{"compound": "digallium pentatelluride", "space_group": "I4/m", "method": "GGA-PBEsol", "cell volume per atom [Å3/atom]": 30.0}
{"compound": "La2BiAlO6", "space_group": "P4/mmm", "method": "GGA-PBE", "heat of formation [eV per atom]": -2.30}
{"compound": "AlBSb2", "space_group": "C2/m", "method": "rev-vdW-DF2", "cell volume per atom [Å3/atom]": 22.6}
{"compound": "SrH4O3", "space_group": "Pmc2_1", "system": "-0.8% isotropic strain within the (100) plane", "method": "optB88-vdW", "remark": "doubtful", "harmonic mean of the directional hole effective masses [mₑ]": 2.801}